Simulation summary

Calculations on a freestanding ZrO2 membrane with (-111) faces and 5 cation layers, derived from the monoclinic P21/c polymorph (ε_xx = ε_yy = +1.5%, clean slab) with r2SCAN on r2SCAN+rVV10 geometries (remark: not checked against measurements) yield a specific surface energy (mean of both faces, relative to the equally strained crystal) of 1.20 J/m^2, an energy above the unstrained bulk P21/c phase of 353.7 meV per cation, an energy of the equally strained parent crystal relative to the unstrained bulk monoclinic (P21/c) phase of 11.7 meV per cation and a magnitude of the vacuum potential step across the slab of 0.00 eV.

Calculations on an unsupported (0001) slab of corundum-type α-Al2O3 (space group R-3c) containing 8 cation layers (indexed with a = 4.8 Å, b = 4.8 Å, c = 13.0 Å, no adsorbates) with one-shot HSE06 on r2SCAN+rVV10 orbitals and geometries (remark: not checked against measurements) yield a specific surface energy (mean of both faces) of 1.74 J/m^2 and an energy relative to the bulk α (corundum, R-3c) phase of 265.9 meV per cation.

Calculations on Al3Sc(110) surface in Pm-3m, #221 (outer planes as cut: Al2/AlSc/Al2/AlSc at depths of 0.0/1.4/2.9/4.3 Å) with rev-vdW-DF2 (remark: not checked against measurements) yield a specific surface energy (at mid-range chemical potentials) of 1.50 J/m^2, a specific surface energy (Al-poor limit) of 1.65 J/m^2 and a specific surface energy (Al-rich limit) of 1.36 J/m^2.

Calculations on a Pca2_1 HfO2 (110) slab in vacuum (8 cation layers) (clean slab at -3% equibiaxial strain, polar axis along [001]) with one-shot HSE06 on r2SCAN+rVV10 orbitals and geometries (remark: not checked against measurements; it may have no barrier to the lower form; only metastable) yield a specific surface energy (mean of both faces, relative to the equally strained crystal) of 1.84 J/m^2 and an energy above the unstrained bulk P21/c phase of 664.5 meV per cation.

With LDA on rescaled PBEsol geometries, we obtain for the (5 4 -1) surface plane of NiAl in Pm-3m, #221 (stepped surface with (110) terraces, unreconstructed) (remark: not checked against measurements) a specific surface energy of 2.07 J/m^2.

With one-shot HSE06 on r2SCAN+rVV10 orbitals and geometries, we obtain for a freestanding Hf0.5Zr0.5O2 membrane with (111) faces and 5 cation layers, derived from the monoclinic P21/c polymorph (alternating planes of hafnium and zirconium, oxygen atoms added as peroxide, 4 on each face per 49 Å² cell) (remark: not checked against measurements) a specific surface energy (mean of both faces, relative to the crystal and free O2 at 0 K) of 2.17 J/m^2, an energy measured from the monoclinic (P21/c) bulk and a reservoir of free O2 at 0 K of 664.0 meV per cation, a chemisorption energy per O from O2 as a peroxo species on the bare film (negative when favoured) of 0.671 eV and an ionization potential change ΔI compared with the bare slab (bulk valence band top to vacuum level, both faces averaged) of 1.05 eV.

With rev-vdW-DF2, we obtain for IrSi(111) surface in Pnma, #62 (outer planes as cut: Si/Ir/Ir/Si at depths of 0.0/0.8/1.1/1.9 Å, axes: 5.6 × 3.3 × 6.3 Å) (remark: not checked against measurements; the surface reconstructs far from this termination) a specific surface energy of 2.41 J/m^2.

Calculations on a free-standing (100) film of 5 cation layers cut from body-centred tetragonal (P42/mnm) ZnO (indexed with a = 5.5 Å, b = 5.5 Å, c = 3.3 Å, no adsorbates) with r2SCAN+rVV10 (remark: not checked against measurements) yield a specific surface energy (mean of both faces) of 0.92 J/m^2, a ΔE vs. bulk WZ (P63mc) of 282.5 meV per cation, an energy of the crystal that it was cut from relative to the bulk wurtzite (P63mc) phase of 76.7 meV per cation and a magnitude of the vacuum potential step across the slab of 0.00 eV.